K6Ag6BrF23 (Fmm2)
functional: DFT (r2SCAN)
ρ: 3.74 g cm⁻³
E_hull (compound itself excluded from the hull): 37 meV/atom
cohesive energy: 3.06 eV per atom

MgZrAs2Se6 (P-31m)
functional: r2SCAN+rVV10
ρ: 5.27 g cm⁻³
E_hull (compound itself excluded from the hull): 168 meV/atom
cohesive energy: 3.68 eV per atom

BaTi2PdAs4 (Pbcm)
functional: DFT (r2SCAN)
ρ: 6.06 g cm⁻³
E_hull (compound itself excluded from the hull): 86 meV/atom
cohesive energy: 4.28 eV per atom
density of states at the Fermi level: 0.33 per eV per atom

Cu2ZnAs2 (C2)
functional: r2SCAN+rVV10
ρ: 6.26 g cm⁻³
E_hull (compound itself excluded from the hull): 55 meV/atom
cohesive energy: 3.28 eV per atom
density of states at the Fermi level: 0.16 per eV per atom

Re3FeB4 (P-6m2)
functional: DFT (r2SCAN)
ρ: 13.30 g cm⁻³
cohesive energy: 6.75 eV per atom
density of states at the Fermi level: 0.41 per eV per atom

CoNi2Ge2 (P21/m)
functional: DFT (r2SCAN)
ρ: 8.68 g cm⁻³
E_hull (compound itself excluded from the hull): 47 meV/atom
cohesive energy: 4.52 eV per atom
density of states at the Fermi level: 0.43 per eV per atom

SrZn2MoN4 (P212121)
functional: DFT (r2SCAN)
ρ: 5.51 g cm⁻³
E_hull (compound itself excluded from the hull): 125 meV/atom
cohesive energy: 4.18 eV per atom

PtSc2S4 (P21/c)
functional: r2SCAN+rVV10
ρ: 5.37 g cm⁻³
E_hull (compound itself excluded from the hull): 137 meV/atom
cohesive energy: 5.43 eV per atom

In9B (P63/mmc)
functional: DFT (r2SCAN)
ρ: 6.52 g cm⁻³
cohesive energy: 2.65 eV per atom
density of states at the Fermi level: 0.39 per eV per atom

aluminum selenide (Al2Se3) (Cmce), no spin
functional: r2SCAN+rVV10
ρ: 3.65 g cm⁻³
cohesive energy: 4.07 eV per atom
expt.: Al2Se3 (phase not stated): cohesive energy 3.93 eV per atom (heats of formation); Al2Se3 (α): density 3.91 g/cm³

CdZnSnSb2Te (P3m1)
functional: r2SCAN+rVV10
ρ: 5.73 g cm⁻³
E_hull (compound itself excluded from the hull): 43 meV/atom
cohesive energy: 2.61 eV per atom
density of states at the Fermi level: 0.07 per eV per atom

SrCaCo4P4 (P4/mmm)
functional: DFT (r2SCAN)
ρ: 5.27 g cm⁻³
E_hull (compound itself excluded from the hull): 5 meV/atom
cohesive energy: 4.48 eV per atom
density of states at the Fermi level: 0.46 per eV per atom

TaVGe2 (Cmcm)
functional: DFT (r2SCAN)
ρ: 10.00 g cm⁻³
E_hull (compound itself excluded from the hull): 140 meV/atom
cohesive energy: 5.31 eV per atom
density of states at the Fermi level: 0.41 per eV per atom

Co2IrBi (P21/m)
functional: r2SCAN+rVV10
ρ: 12.89 g cm⁻³
E_hull (compound itself excluded from the hull): 285 meV/atom
cohesive energy: 4.77 eV per atom
density of states at the Fermi level: 0.52 per eV per atom

AgCu2AsO4 (P1)
functional: r2SCAN+rVV10
ρ: 6.33 g cm⁻³
E_hull (compound itself excluded from the hull): 45 meV/atom
cohesive energy: 4.10 eV per atom
density of states at the Fermi level: 0.07 per eV per atom

CsK2Si2NH4F20 (P21)
functional: DFT (r2SCAN)
ρ: 2.56 g cm⁻³
E_hull (compound itself excluded from the hull): 13 meV/atom
cohesive energy: 3.80 eV per atom